CH₃CO adsorbed on the W(110) surface
functional: rev-vdW-DF2
smallest bond length between C of the adsorbate and W of the surface: 2.15 angstrom
smallest bond length between O of the adsorbate and W of the surface: 2.06 angstrom
d_C–H of the adsorbed species: 1.10 angstrom
C-C bond length of the adsorbed species: 1.51 angstrom
d_C–O of the adsorbed species: 1.47 angstrom